| Compound | Space group | Functional | Energy of mixing ΔE_mix (reference states: NbAsP and TaAsP, both in space group C2/m) [meV/atom] |
|---|---|---|---|
| NbTaAs2P2 | P-1, no. 2 | HSE | -0.744 |